Compound & Symmetry & Case & Functional & Remark & Surface energy [J/m²] \\
\hline
BaHfAu2Ga2 & P-6m2 & (11-20) surface, 4.4 Å film & DFT-r2SCAN & - & 1.16 \\
Pt5Ge(110) slab & No. 12 & 13.4 Å thick layer & DFT-HSE06 & doubtful: it includes the strain energy of another functional's geometry & 1.58 \\
Cd3Mg2Se2Te3(010) slab & No. 44 & 4.5 Å thick layer & DFT (LDA) & doubtful: it includes the strain energy of another functional's geometry & 0.41 \\
InRuLa(10-10) slab & No. 189 & 6.4 Å thick layer & DFT-PBEsol & - & 1.08 \\
Zn5Sc6Si(010) slab & No. 65 & 21.0 Å thick layer & DFT-r2SCAN & - & 1.48 \\
Al3CuRu2(100) slab & No. 129 & 10.6 Å thick layer & DFT (LDA) & doubtful: it includes the strain energy of another functional's geometry & 2.26 \\
TiCuB & Cmcm & (001) surface, 7.5 Å film & PET-OMAD-S (machine-learned potential) & - & 2.91 \\
Ir2HfSc(110) slab & No. 123 & 6.6 Å thick layer & optB88-vdW & doubtful: it includes the strain energy of another functional's geometry & 2.01 \\
Be2LiNaAs2(11-20) slab & No. 164 & 3.8 Å thick layer & sX-LDA & doubtful: it includes the strain energy of another functional's geometry & 0.67 \\
GaPdY2(110) slab & No. 225 & 7.4 Å thick layer & r2SCAN+D3(BJ)-ATM & - & 1.24 \\
RhBiO3(001) slab & No. 62 & 5.3 Å thick layer & DFT-r2SCAN & - & 0.93 \\
Nb3Hf2C2N3(100) slab & No. 12 & 13.8 Å thick layer & DFT-PBEsol & - & 3.86 \\
strontium orthostannate (Sr2SnO4) & No. 64 & (110) slab, 13.0 Å thick layer & rigid-ion Morse (force field) & - & 1.43 \\
orthorhombic iron disulfide(100) slab & - & 6.6 Å thick layer & DFT-r2SCAN & - & 2.05 \\
Mg3Y4Bi & R-3m & (11-20) surface, 5.3 Å film & HSE12s & doubtful: it includes the strain energy of another functional's geometry & 0.85 \\
Ag2AuMg3(101) slab & No. 123 & 9.3 Å thick layer & mBEEF & doubtful: it includes the strain energy of another functional's geometry & 1.10 \\
V7Pt & I4/mmm & (100) surface, 8.4 Å film & MEAM (force field) & - & 2.70 \\
NiSb2O6 & P42/mnm & (100) surface, 4.7 Å film & HISS & doubtful: it includes the strain energy of another functional's geometry & 1.54 \\
Al8In(100) slab & No. 139 & 17.6 Å thick layer & DFT-PBEsol & - & 1.01 \\
Ga4NiRu2La(10-10) slab & No. 166 & 3.6 Å thick layer & DFT-r2SCAN & - & 1.45 \\
Au3Pd2La3(110) slab & No. 63 & 7.7 Å thick layer & r2SCAN-L & doubtful: it includes the strain energy of another functional's geometry & 1.06 \\
RhRu(0001) slab & No. 164 & 17.1 Å thick layer & DFT-r2SCAN & - & 2.04 \\
Zn3CdMgTe5(100) slab & No. 44 & 8.8 Å thick layer & TM & doubtful: it includes the strain energy of another functional's geometry & 0.34 \\
PdCo2Ti2(101) slab & No. 127 & 5.3 Å thick layer & EAM (force field) & - & 1.65 \\
Zn2CuAg(100) slab & No. 119 & 5.6 Å thick layer & PET-MAD-S 1.6 (machine-learned potential) & - & 1.24 \\
SrPdNiZn & R3m & (11-20) surface, 6.4 Å film & DFT-PBEsol & - & 1.17 \\
Pb3Ca5(10-11) slab & No. 193 & 13.0 Å thick layer & DFT-r2SCAN & - & 0.63 \\
Ti2Zr3N5(010) slab & No. 71 & 4.4 Å thick layer & DFT-PBEsol & - & 1.55 \\
Pd2LaMgGe2(10-10) slab & No. 164 & 15.0 Å thick layer & SevenNet-l3i5 (machine-learned potential) & - & 1.09 \\
In3P2As & P63mc & (10-10) surface, 3.6 Å film & mBEEF & doubtful: it includes the strain energy of another functional's geometry & 0.41 \\
GaZnMg(11-20) slab & No. 187 & 10.8 Å thick layer & r2SCAN+D3(BJ) & - & 1.10 \\
GaCd2AgS4(100) slab & No. 121 & 11.5 Å thick layer & DFT-r2SCAN & - & 0.69 \\